- Na2TiO3 (P21/c), gap: G0W0, wavelength: 278, thickness: 500: G0W0@r²SCAN calculated G₀W₀ quasiparticle gap to which the spectrum is aligned 6.42 eV
- Tc₅ZnGa₃Si₆ (C2, No. 5), gap: G0W0, wavelength: 589, thickness: 500: G0W0@r²SCAN calculated G₀W₀ quasiparticle gap to which the spectrum is aligned 0.73 eV
- AgNbMoO₆ (P2₁, No. 4), gap: G0W0, wavelength: 589, thickness: 500: G0W0@r²SCAN calculated G₀W₀ quasiparticle gap to which the spectrum is aligned 3.55 eV
- As8O11 (P1): G0W0@r²SCAN calculated G₀W₀ quasiparticle gap to which the spectrum is aligned 4.16 eV, calculated electronic energy gap Eg in the G0W0 approximation 4.16 eV
- Ba3Si2O4Te3 (R3m): G0W0@r²SCAN calculated G₀W₀ quasiparticle gap to which the spectrum is aligned 3.67 eV, calculated electronic energy gap Eg in the G0W0 approximation 3.67 eV
- HfZrO₂Se₂ (R3, No. 146), gap: G0W0, wavelength: 589, thickness: 500: G0W0@r²SCAN calculated G₀W₀ quasiparticle gap to which the spectrum is aligned 3.39 eV
- K₄SeS (P4/mmm, No. 123), gap: G0W0, wavelength: 589, thickness: 500: G0W0@r²SCAN calculated G₀W₀ quasiparticle gap to which the spectrum is aligned 4.15 eV
- orthorhombic As₂O₅, gap: G0W0, wavelength: 230, thickness: 500: G0W0@r²SCAN calculated G₀W₀ quasiparticle gap to which the spectrum is aligned 4.69 eV, calculated electronic energy gap Eg in the G0W0 approximation 4.69 eV
- LiBaP (P4/nmm, No. 129), gap: G0W0, wavelength: 589, thickness: 100: G0W0@r²SCAN calculated G₀W₀ quasiparticle gap to which the spectrum is aligned 0.99 eV
- KTaMoO₆ (Cmm2, No. 35): G0W0@r²SCAN calculated G₀W₀ quasiparticle gap to which the spectrum is aligned 3.38 eV, calculated electronic energy gap Eg in the G0W0 approximation 3.38 eV
- Ba3LuSb2O9 (Immm), gap: G0W0, wavelength: 311, thickness: 500: G0W0@r²SCAN calculated G₀W₀ quasiparticle gap to which the spectrum is aligned 3.36 eV
- LiTaMoO₆ (P4̄2₁m, No. 113): G0W0@r²SCAN calculated G₀W₀ quasiparticle gap to which the spectrum is aligned 4.12 eV, calculated electronic energy gap Eg in the G0W0 approximation 4.12 eV
- Sr₂TiGeO₆ (Fm3̄m, No. 225): G0W0@r²SCAN calculated G₀W₀ quasiparticle gap to which the spectrum is aligned 4.84 eV, calculated electronic energy gap Eg in the G0W0 approximation 4.84 eV